At the r2SCAN+U+rVV10 level, triclinic RbSrFe2Br8 in P1 shows an electron effective mass of 38.00 m₀.
At the r2SCAN level, cubic InNb4S8 in F-43m shows a mean Bader atomic volume of indium of 18.2 Å3, a mean Bader atomic volume of niobium of 13.2 Å3 and a mean Bader atomic volume of sulfur of 24.2 Å3.
According to r2SCAN+rVV10, monoclinic CsCeGaSe4 in P2_1/m has a distance to the convex hull of 67 meV per atom, a cohesive energy of 4.14 eV per atom and a density of 5.19 g/cm^3.
According to HSE06, monoclinic Cs3Rb2NpO6 in C2/m has a calculated lowest direct bandgap of 3.26 eV, a calculated band gap in the presence of spin-orbit coupling of 2.88 eV and a calculated smallest direct gap including spin–orbit coupling (SOC) of 2.90 eV.
At the r2SCAN level, SrMgZn in P4/nmm shows a 3d orbital population per Zn atom (occupied states) of 10 and a centroid of the occupied Zn 3d PDOS (E_F = 0) of -7.20 eV.
According to r2SCAN shifted to the HSE06 gap, rhombohedral BaTiF6 (barium hexafluorotitanate) in R-3 has an ordinary refractive index at 589 nm of 1.54 and a refractive index at 589 nm for light polarized along c of 1.55.
According to r2SCAN, orthorhombic Mn7C3 in Pnma has a plasma energy ħω_p of 1.48 eV, a root mean square (RMS) electron velocity on the Fermi surface of 1.29 ×10⁵ m/s, a product of electrical resistivity ρ and carrier mean free path λ of 30.8 ×10⁻¹⁶ Ω m², a lowest free-carrier plasma energy of 1.13 eV, an ω_p,max of 1.85 eV and a ρλ along the most favorable axis of 21.8 ×10⁻¹⁶ Ω m².
According to r2SCAN shifted to the HSE06 gap, orthorhombic BiMg2O2(PO4) in Pnma has a n_a(589 nm) of 1.83, a real part of the refractive index for E ∥ b at 589 nm of 1.90 and a refractive index at 589 nm for light polarized along c of 1.87.
At the r2SCAN level, SrAmO4 in Pbcm shows a local magnetic moment on Am of 2.88 μB.
At the r2SCAN level, orthorhombic ScCu2Zn10 in Fmmm shows a G-modulus of 50.1 GPa, a modulus of elasticity in tension of 130 GPa, a Poisson coefficient of 0.29, a density of 7.41 g/cm^3, a hydrostatic bulk modulus of 105 GPa and a universal elastic anisotropy index of 0.33.
At the r2SCAN level, monoclinic Cu6GaAl3 in P2_1/m shows a 3p orbital population per Al atom (occupied states) of 2.6 and a centroid of the occupied Al 3p PDOS (E_F = 0) of -4.45 eV.
According to r2SCAN, rhombohedral Nb3Mo3SnSi in R3 has a L* value of 81, an a* (CIELAB colour) of 0.00, a CIELAB b* of 2 and a C* of 2.
At the r2SCAN level, tetragonal Nd2BiO2 in I4/mmm shows an average QTAIM charge of Nd of 2.01 e, an average QTAIM charge of Bi of -1.23 e and an average QTAIM charge of O of -1.40 e.
According to r2SCAN, tetragonal CaLa3Si8 in P-4m2 has a ΔE_f of -0.63 eV per atom.
According to r2SCAN, orthorhombic Sc6Fe2Bi in Immm has a ΔE_f of -0.20 eV per atom.
At the r2SCAN level, tetragonal ZrRu4Al3 in P4/mmm shows a ρ × λ (worst axis) of 9.79 ×10⁻¹⁶ Ω m².
At the r2SCAN level, orthorhombic Co2Pd in Pnma shows a 3d orbital population per Co atom (occupied states) of 7.7, a centroid of the occupied Co 3d PDOS (E_F = 0) of -2.70 eV, a 4d orbital population per Pd atom (occupied states) of 9.3 and a centroid of the occupied Pd 4d PDOS (E_F = 0) of -3.70 eV.
According to r2SCAN, orthorhombic BaCu2Al3 in Cmcm has a V_zz at the Ba nucleus of -10.5 ×10²¹ V/m², an asymmetry parameter of the electric field gradient at Ba of 0.03, a magnitude of e²qQ/h at the Ba site of 59.7 MHz, a position of the highest-frequency peak in the barium NQR spectrum of 29.8 MHz, a V_zz at the Cu nucleus of -1.76 ×10²¹ V/m² and an asymmetry parameter of the electric field gradient at Cu of 0.38.
At the r2SCAN+U shifted to the HSE06 gap level, rhombohedral SrFeSn(PO4)3 in R-3 shows an ordinary refractive index at 589 nm of 1.70 and a refractive index at 589 nm for light polarized along c of 1.72.
According to r2SCAN, Y3C in R-3m has a ΔE_f of -0.26 eV per atom.
According to r2SCAN, orthorhombic Y2IrSb in Amm2 has an unscreened intraband plasma energy of 2.34 eV, a lowest principal unscreened plasma frequency of 0.96 eV, an energy of the lowest plasmon mode of 14.27 eV, a solar absorptance of an opaque sample of 49 %, a visible light transmission (VLT) through a 10 nm film of 21 % and a spectral extent of optical hyperbolicity of 0.00 eV.
According to r2SCAN, cubic sodium tungstate has a Pugh's ductility index (B/G) of 1.78, a longitudinal wave velocity of 4.50 km s⁻¹, a transverse acoustic velocity of 2.55 km s⁻¹, an average elastic wave velocity v_m of 2.84 km s⁻¹, a θ_Debye of 356 K and a glass limit of κ_lat of 0.95 W/(m K).
According to HSE06, tetragonal Ba2HfO2S2 in I4/mmm has a calculated electronic band gap of 3.63 eV.
At the GW (G₀W₀@r2SCAN) level, rhombohedral NaTbSe2 in R-3m (remark: 4f levels left out) shows a calculated electronic band gap of 3.34 eV.
At the r2SCAN level, Ni2CuZn in P4/mmm shows a G-modulus of 64.3 GPa, a modulus of elasticity in tension of 173 GPa, a Poisson coefficient of 0.34, a density of 9.12 g/cm^3, a hydrostatic bulk modulus of 182 GPa and a universal elastic anisotropy index of 3.2.
At the r2SCAN level, monoclinic MgHfZn11 in C2/m shows a L* value of 84, an a* (CIELAB colour) of -2, a CIELAB b* of -2 and a C* of 3.
At the r2SCAN shifted to the HSE06 gap level, LiAgC2 in P-6m2 shows an ordinary refractive index at 589 nm of 2.04 and a refractive index at 589 nm for light polarized along c of 2.43.
According to r2SCAN+rVV10, tetragonal Ag3BiSe4 in I-42m has a ΔE_f of -0.07 eV per atom.
According to r2SCAN, CaCoAs in P4/nmm has a magnitude of e²qQ/h at the Co site of 59.8 MHz, a position of the highest-frequency peak in the cobalt NQR spectrum of 12.5 MHz, a V_zz at the As nucleus of -3.39 ×10²¹ V/m², an asymmetry parameter of the electric field gradient at As of 0.31, a magnitude of e²qQ/h at the As site of 25.5 MHz and a position of the highest-frequency peak in the arsenic NQR spectrum of 13.0 MHz.
At the r2SCAN level, hexagonal Mg2Zr3Rh3 in P6_3/mcm shows a V_zz at the Mg nucleus of 0.57 ×10²¹ V/m², an asymmetry parameter of the electric field gradient at Mg of 0.00, a magnitude of e²qQ/h at the Mg site of 2.74 MHz, a position of the highest-frequency peak in the magnesium NQR spectrum of 0.822 MHz, a V_zz at the Zr nucleus of 4.51 ×10²¹ V/m² and an asymmetry parameter of the electric field gradient at Zr of 0.04.
According to r2SCAN+U, BiFePaO5 in C2/c has a 6d orbital population per Pa atom (occupied states) of 1.6, a band center ε_6d − E_VBM of occupied Pa states of -4.55 eV, a 5f orbital population per Pa atom (occupied states) of 1.5, a band center ε_5f − E_VBM of occupied Pa states of -2.98 eV, a 2p orbital population per O atom (occupied states) of 4.8 and a band center ε_2p − E_VBM of occupied O states of -3.52 eV.
According to r2SCAN, monoclinic Ba3RhC4 in C2/m has a ρ × λ (worst axis) of 45.9 ×10⁻¹⁶ Ω m².